Calculated properties

With vdW-DF2, we obtain for MeCHO adsorbed on Ru(0001), with a full layer of H in fcc hollows (coverage 0.99 per nm², reacted: C2H5O (with H from the surface, on Ru)) (remark: not checked against measurements; other products may be lower) an energy of reactive adsorption from the gas phase, negative for exothermic adsorption of -0.80 eV.
Calculations on SiH₄(ads) on bare cubic-phase TaN(100), distorted (coverage 0.65 per nm², reacted: split into SiH2 (on N and Ta) and 2 × H (on Ta), 2 Si-H bonds opened) with r2SCAN+rVV10 (remark: this method missed its lab check; the thin slab distorts; the surface is metastable, as it has a lower form; other products may be lower) yield an energy of reactive adsorption from the gas phase, negative for exothermic adsorption of -1.59 eV.
With r2SCAN+rVV10, we obtain for SF₆ on the bare titanium (0001) surface (coverage 0.84 per nm², reacted: split into SF (on Ti) and 5 × F (on Ti), 5 S-F bonds opened) (remark: this method missed its lab check; the slab's magnetism is unchecked; the slab's magnetism is probably much exaggerated; other products may be lower) an energy of reactive adsorption from the gas phase, negative for exothermic adsorption of -20.34 eV.
With HSE06-D3//r2SCAN+rVV10, we obtain for iPrOH adsorbed on dried amorphous SiO2, with strained, exposed Si and 1.4 free OH per nm² (coverage 0.69 per nm², reacted: split into C3H7O (on Si) and H (on O), 1 O-H bond opened) (remark: the same calculation in r2SCAN+rVV10 missed its lab check; one small patch, and a learned potential made the glass; the surface is metastable, as it has a lower form; other products may be lower) an energy of reactive adsorption from the gas phase, negative for exothermic adsorption of -2.43 eV.
Calculations on CHF₃ adsorbed on the clean β-Si₃N₄(0001) surface (coverage 0.67 per nm², reacted: split into CHF (on N) and 2 × F (on Si), 2 C-F bonds opened) with r2SCAN+rVV10 (remark: not checked against measurements; the surface is metastable, as it has a lower form; other products may be lower) yield an energy of reactive adsorption from the gas phase, negative for exothermic adsorption of -5.42 eV.
With rev-vdW-DF2, we obtain for TaCl₅ on the bare tungsten (110) surface (coverage 0.88 per nm², reacted: split into TaCl4 (on W) and Cl (on W), 1 Ta-Cl bond opened) (remark: the same calculation in r2SCAN+rVV10 missed its lab check; other products may be lower) an energy of reactive adsorption from the gas phase, negative for exothermic adsorption of -5.02 eV.
With HSE06-D3//r2SCAN+rVV10, we obtain for atomic O adsorbed on diamond(100)-(2×1), with one H on each dimer atom (coverage 0.99 per nm², reacted: OH (with H from the surface, on C)) (remark: not checked against measurements) an energy of reactive adsorption from the gas phase, negative for exothermic adsorption of -4.43 eV and a reactive adsorption energy (against half a free O2 molecule) of -1.71 eV.
Calculations on XeF₂/Cu₂O(111), clean surface (coverage 0.81 per nm², reacted: split into Xe (on Cu) and 2 × F (on Cu), 2 Xe-F bonds opened) with RPBE-D3//r2SCAN+rVV10 (remark: not checked against measurements; the gap nearly closes, so it's sensitive to the cell and method; distant slab atoms move, so it may depend on the cell's size; the surface is metastable, as it has a lower form) yield an energy of reactive adsorption from the gas phase, negative for exothermic adsorption of -4.55 eV.
With rev-vdW-DF2, we obtain for CF₃COOH/RuO₂(110), clean surface (coverage 0.85 per nm², reacted: split into C2O2F3 (on Ru) and H (on O), 1 O-H bond opened) (remark: the same calculation in r2SCAN+rVV10 missed its lab check; other products may be lower) an energy of reactive adsorption from the gas phase, negative for exothermic adsorption of -2.71 eV.
Calculations on Sn(NMe2)4 adsorbed on bare Rh(111) (coverage 1.01 per nm², reacted: split into SnC6H18N3 (on Rh) and C2H6N (on Rh), 1 Sn-N bond opened) with r2SCAN+rVV10 (remark: this method missed its lab check; other products may be lower) yield an energy of reactive adsorption from the gas phase, negative for exothermic adsorption of -5.07 eV.
With ωB97M-V//r2SCAN+rVV10, we obtain for Sn(NMe2)4 adsorbed on Si(100)-(2×1), with one OH and one H on each dimer, and every OH on the same side of the row (coverage 0.85 per nm², reacted: split into SnC6H19N3 (with H from the surface, on Si) and C2H6N (on Si), 1 Sn-N bond opened) (remark: not checked against measurements; other products may be lower) an energy of reactive adsorption from the gas phase, negative for exothermic adsorption of -1.64 eV.
Calculations on MoOCl4 adsorbed on bare Mo(110) (coverage 0.89 per nm², reacted: split into MoOCl (on Mo) and 3 × Cl (on Mo), 3 Mo-Cl bonds opened) with r2SCAN+rVV10 (remark: this method missed its lab check) yield an energy of reactive adsorption from the gas phase, negative for exothermic adsorption of -8.74 eV.
Calculations on adsorption structure of CF₂ on bare, non-hydroxylated m-HfO₂(1̄11) (coverage 0.76 per nm², reacted: split into CF (on Hf and O) and F (on Hf), 1 C-F bond opened) with HSE06-D3//r2SCAN+rVV10 (remark: not checked against measurements; other products may be lower) yield an energy of reactive adsorption from the gas phase, negative for exothermic adsorption of -3.34 eV.
With rev-vdW-DF2//r2SCAN+rVV10, we obtain for HCl adsorbed on the hydroxylated (101̄0) surface of wurtzite ZnO carrying 3.0 terminal OH, 3.0 bridging OH and 3.0 H₂O per nm² (coverage 0.75 per nm², reacted: split into Cl (unbound) and H (on O), 1 Cl-H bond opened) (remark: not checked against measurements; other products may be lower) an energy of reactive adsorption from the gas phase, negative for exothermic adsorption of -1.05 eV.
Calculations on SiCl4 adsorbed on bare Cu(110) (coverage 0.93 per nm², reacted: split into SiCl3 (on Cu) and Cl (on Cu), 1 Si-Cl bond opened) with vdW-DF2 (remark: the same calculation in r2SCAN+rVV10 missed its lab check; other products may be lower) yield an energy of reactive adsorption from the gas phase, negative for exothermic adsorption of -1.34 eV.
With ωB97M-V//r2SCAN+rVV10, we obtain for HF on the unpassivated (111) face of bixbyite-phase In₂O₃ (coverage 0.56 per nm², reacted: split into F (on In) and H (on O), 1 F-H bond opened) (remark: not checked against measurements; other products may be lower) an energy of reactive adsorption from the gas phase, negative for exothermic adsorption of -2.19 eV.
Calculations on SiH(NMe2)3 adsorbed on bare bixbyite Y2O3(111) (coverage 0.52 per nm², reacted: split into SiC6H18N3 (on O and Y) and H (on Y), 1 Si-H bond opened) with RPBE-D3//r2SCAN+rVV10 (remark: not checked against measurements; other products may be lower) yield an energy of reactive adsorption from the gas phase, negative for exothermic adsorption of -2.10 eV.
Calculations on SiH₄ on clean amorphous Al₂O₃ (coverage 0.90 per nm², reacted: split into SiH3 (on O) and H (on Al), 1 Si-H bond opened) with rev-vdW-DF2//r2SCAN+rVV10 (remark: not checked against measurements; one small patch, and a learned potential made the glass; other products may be lower) yield an energy of reactive adsorption from the gas phase, negative for exothermic adsorption of -1.32 eV.
Calculations on B₂H₆/NiSi(010), clean surface, Pnma setting (b shortest) (coverage 0.89 per nm², reacted: split into B2H5 (on Ni and Si) and H (on Si), 1 B-H bond opened) with vdW-DF2 (remark: not checked against measurements; the thin slab distorts; the surface is metastable, as it has a lower form; other products may be lower) yield an energy of reactive adsorption from the gas phase, negative for exothermic adsorption of -0.56 eV.
Calculations on adsorbed SiCl₄ on amorphous InGaZnO₄ at an OH coverage of 6.9 groups per nm² (coverage 0.86 per nm², reacted: split into SiCl3 (on O) and Cl (on Ga), 1 Si-Cl bond opened) with HSE06-D3//r2SCAN+rVV10 (remark: not checked against measurements; one small patch, and a learned potential made the glass; the surface is metastable, as it has a lower form; other products may be lower) yield an energy of reactive adsorption from the gas phase, negative for exothermic adsorption of -2.51 eV.
With HSE06-D3//r2SCAN+rVV10, we obtain for TMIn on the bare GaN(101̄0) surface (coverage 1.01 per nm², reacted: split into InCH3 (on Ga and N), CH3 (on N) and CH3 (on Ga), 2 In-C bonds opened) (remark: not checked against measurements; other products may be lower) an energy of reactive adsorption from the gas phase, negative for exothermic adsorption of -3.69 eV.
With HSE06-D3//r2SCAN+rVV10, we obtain for hexafluoroacetylacetone (enol) adsorbed on bare monoclinic ZrO2(-111) (coverage 0.75 per nm², reacted: split into C5HO2F6 (on Zr) and H (on O), 1 O-H bond opened) (remark: not checked against measurements; other products may be lower) an energy of reactive adsorption from the gas phase, negative for exothermic adsorption of -2.67 eV.
With HSE06-D3//r2SCAN+rVV10, we obtain for AlMe3 adsorbed on InP(100)-(2×2), ending in P dimers with one H each (coverage 0.72 per nm², reacted: split into AlC2H6 (on P) and CH3 (on P), 1 Al-C bond opened) (remark: not checked against measurements; counts from the monomer, though the vapour can be largely dimers; other products may be lower) an energy of reactive adsorption from the gas phase, negative for exothermic adsorption of -2.38 eV.
With RPBE-D3//r2SCAN+rVV10, we obtain for AlEt3 adsorbed on hydroxylated rutile SnO2(110), with 4.7 terminal OH and 4.7 bridging OH per nm² (coverage 0.78 per nm², reacted: split into AlC4H10 (on O) and C2H6O (with OH from the surface, unbound), 1 Al-C bond opened) (remark: not checked against measurements; electrons probably enter the slab's conduction band, so it's sensitive to the cell and method; depends on the slab's thickness; counts from the monomer, though the vapour can be largely dimers; other products may be lower) an energy of reactive adsorption from the gas phase, negative for exothermic adsorption of -2.09 eV.
With HSE06-D3//r2SCAN+rVV10, we obtain for ZnEt2 adsorbed on bare β-Ga2O3(010) (coverage 0.73 per nm², reacted: split into ZnC2H5 (on Ga and O) and C2H5 (on Ga), 1 Zn-C bond opened) (remark: not checked against measurements; the surface is metastable, as it has a lower form; other products may be lower) an energy of reactive adsorption from the gas phase, negative for exothermic adsorption of -3.27 eV.
With r2SCAN+rVV10, we obtain for XeF2 adsorbed on TiN(111), with a full layer of NH in the places of the next N (coverage 1.08 per nm², reacted: split into Xe (unbound) and 2 × F (on Ti), 2 Xe-F bonds opened) (remark: not checked against measurements; an idealized termination) an energy of reactive adsorption from the gas phase, negative for exothermic adsorption of -6.02 eV.
With rev-vdW-DF2, we obtain for HF on the bare tantalum (110) surface (coverage 0.81 per nm², reacted: split into F (on Ta) and H (on Ta), 1 F-H bond opened) (remark: the same calculation in r2SCAN+rVV10 missed its lab check; other products may be lower) an energy of reactive adsorption from the gas phase, negative for exothermic adsorption of -2.87 eV.
Calculations on W(CO)6 adsorbed on bare NiAl(110) (coverage 1.08 per nm², reacted: split into WC5O5 (on Al and Ni) and CO (on Ni), 1 W-C bond opened) with rev-vdW-DF2 (remark: the same calculation in r2SCAN+rVV10 missed its lab check; other products may be lower) yield an energy of reactive adsorption from the gas phase, negative for exothermic adsorption of -1.57 eV.
Calculations on Cl₂ on the bare p(2×2)-reconstructed Ge(100) surface with buckled dimers (coverage 0.78 per nm², reacted: split into 2 × Cl (on Ge), 1 Cl-Cl bond opened) with r2SCAN+rVV10 (remark: this method missed its lab check) yield an energy of reactive adsorption from the gas phase, negative for exothermic adsorption of -4.55 eV.
Calculations on MoOCl₄ adsorbed on Ir(111)-(2×2)-O with 0.25 ML O in fcc hollows (coverage 0.98 per nm², reacted: split into MoOCl3 (on Ir and O) and Cl (on Ir), 1 Mo-Cl bond opened) with vdW-DF2 (remark: not checked against measurements; other products may be lower) yield an energy of reactive adsorption from the gas phase, negative for exothermic adsorption of -1.93 eV.
With ωB97M-V//r2SCAN+rVV10, we obtain for XeF₂ on AlN(0001) with 75% of top Al sites capped by NH₂ and 25% by NH₃ (coverage 1.00 per nm², reacted: split into Xe (unbound), F (unbound) and F (on Al), 2 Xe-F bonds opened) (remark: not checked against measurements; the slab has an unscreened polarization field; other products may be lower) an energy of reactive adsorption from the gas phase, negative for exothermic adsorption of -4.61 eV.
Calculations on SiCl₄/anatase-TiO₂(101), clean surface (coverage 0.86 per nm², reacted: split into SiCl3 (on O and Ti) and Cl (on Ti), 1 Si-Cl bond opened) with rev-vdW-DF2//r2SCAN+rVV10 (remark: not checked against measurements; other products may be lower) yield an energy of reactive adsorption from the gas phase, negative for exothermic adsorption of -1.32 eV.